Calculated properties

| formula | symmetry | theory | 400–700 nm absorption cross section per volume of a sphere in water in the small-particle limit [μm²/μm³] | 700–1350 nm absorption cross section per volume of a sphere in water in the small-particle limit [μm²/μm³] |
|---|---|---|---|---|
| tetragonal FePtAl2 | P4/mmm | r²SCAN | 15 | 8.8 |